Calculated properties

crystal  symmetry  case  functional  remark  result
PbPdO2  Imma  -  HSE06 with spin-orbit coupling  -  computed band gap E_g 0.85 eV
WC-type RuB  -  -  r2SCAN meta-GGA  -  V/N 10.1 Å3/atom
ullmannite-type PdSbTe  -  -  r2SCAN meta-GGA  -  shear modulus μ 36 GPa; modulus of elasticity in tension 95 GPa
Ca2Al7  C2/m  -  r2SCAN meta-GGA  -  magnetization M 0.00 μB/atom
In4SnSe8  R3m  -  GW (G0W0@HSE06)  -  computed band gap E_g 0.79 eV
PtVO4  I4_1md  -  r2SCAN meta-GGA  -  shear modulus μ 106 GPa; modulus of elasticity in tension 280 GPa
MnFe4Ga  P-1  (1 0 -3) surface  r2SCAN meta-GGA  -  surface energy σ 2.01 J m⁻²
Cu3NbO4  I-42m  (2 1 3) surface  r2SCAN meta-GGA  perhaps lowered by a distortion  surface energy σ 0.40 J m⁻²